Simulation summary

O<sub>8</sub>TiWY<sub>2</sub> in C2, gap: HSE06, wavelength: 589, thickness: 500 | r2SCAN with independent particles and HSE06's gap, at long wavelengths | index of refraction n(λ → ∞) at the independent-particle level: 2.12 | long-wavelength birefringence in the independent-particle approximation: 0.114
Li4P2O7 in P-1, gap: G0W0, wavelength: 150, thickness: 500 | r2SCAN with independent particles and G0W0's gap, at long wavelengths | index of refraction n(λ → ∞) at the independent-particle level: 1.47 | long-wavelength birefringence in the independent-particle approximation: 0.015
HfO<sub>6</sub>V<sub>2</sub> in Pbcn, gap: HSE06, wavelength: 589, thickness: 500 | r2SCAN+U with independent particles and HSE06's gap, at long wavelengths | index of refraction n(λ → ∞) at the independent-particle level: 2.42 | long-wavelength birefringence in the independent-particle approximation: 0.225
O<sub>3</sub>ScV in Pnma, gap: own, wavelength: 589, thickness: 500 | r2SCAN+U+rVV10 with independent particles and r2SCAN+U+rVV10's gap, at long wavelengths | index of refraction n(λ → ∞) at the independent-particle level: 2.52 | long-wavelength birefringence in the independent-particle approximation: 0.474
BaOSZn in Cmcm, gap: HSE06, wavelength: 589, thickness: 500 | r2SCAN with independent particles and HSE06's gap, at long wavelengths | index of refraction n(λ → ∞) at the independent-particle level: 2.14 | long-wavelength birefringence in the independent-particle approximation: 0.150
Ba2CdS3 in Pnma, gap: G0W0, wavelength: 589, thickness: 500 | r2SCAN with independent particles and G0W0's gap, at long wavelengths | index of refraction n(λ → ∞) at the independent-particle level: 2.18 | long-wavelength birefringence in the independent-particle approximation: 0.029